{"compound": "orthorhombic BaMgAg(0 0 1) surface", "space_group": "#62", "system": "13.5 Å film", "method": "PBEsol", "vacuum work function [eV]": 2.32}